First-principles data

| crystal | system | method | Bader charge of the reacting Ti atom at the transition state [e] | Bader charge of the reacting N atom at the transition state [e] | Bader charge of the reacting C atom at the transition state [e] | Bader charge of the reacting H atom at the transition state [e] |
|---|---|---|---|---|---|---|
| clean (100)-oriented TiN surface | reaction SiMe2(NMe2)2 → C6H17N2Si* + H* (by C-H scission, with the H going to the surface's N; SiMe2(NMe2)2 = bis(dimethylamino)dimethylsilane), slab cell with a surface area of 1.16 nm² | r2SCAN+rVV10 | 1.87 | -1.74 | -1.20 | 0.35 |